Computed values

Calculations on triclinic Tl2Cu3Se6O18 (P-1) with r²SCAN+U (remark: with a line 96% as strong at 721 cm⁻¹) yield a frequency of the most intense IR-active mode of 639 cm^-1.
Calculations on orthorhombic BaCuVO7P (Pnma) with r²SCAN+U yield a frequency of the most intense IR-active mode of 823 cm^-1, an IR intensity of the strongest mode of 1905 km/mol per formula unit, a total integrated infrared absorption intensity per unit volume of 55.12 km/mol per Å³, a relative contribution of the strongest band to the total infrared intensity of 23 % and a maximum phonon frequency ω_max at the Gamma point (no NAC) of 1310 cm^-1.